First-principles data

According to r²SCAN+rVV10, the reaction Si2H6(g) + H* → SiH3* + SiH4(g) (exchange with a surface group; the molecule's Si atom gives one of its own H atoms to the leaving group, and takes the surface's) at a surface Si atom that is rebonded to a step on H-covered Si(001)-2×1 with rebonded SB steps (4.73 nm² cell) has a zero-point energy correction to the activation energy from the adsorbed state of -0.05 eV, a difference in zero-point energy between the transition state and the separated reactants of -0.01 eV, a ΔZPE_ads before reaction of 0.03 eV and a ΔZPE of reaction (separated reactants → separated products) of -0.01 eV.